Simulation summary

Task: estimate the DFT-PBEsol result for a neutral Pd-site vacancy (V(Pd)) (site 1 of 4) in BaCa3Pd8 (space group P3m1) (36-atom simulation cell, with respect to the elemental phases).
Answer: formation energy 1.53 eV

Q: What does r2SCAN+D3(BJ) give for a neutral O self-interstitial (O(i)) in Ti3GeO8 (space group P-4m2) (48-atom simulation cell, with respect to the elemental phases)?
A: The formation energy is 1.22 eV.

Task: estimate the DFT-HSE06 result for the (001) surface of perovskite YGaO3 (space group Pnma) (10.5 Å film).
Answer: ionization potential 7.09 eV

Task: estimate the DFT-PBEsol result for Cs2LiSb (space group Cmcm).
Answer: lowest optical phonon at the zone centre (negative if imaginary) 35.83 cm⁻¹